Calculated properties

crystal, symmetry, theory, ρλ along the worst axis [×10⁻¹⁶ Ω m²]
monoclinic Ca₂Au₂Sn intermetallic, C2/c, r2SCAN, 49.5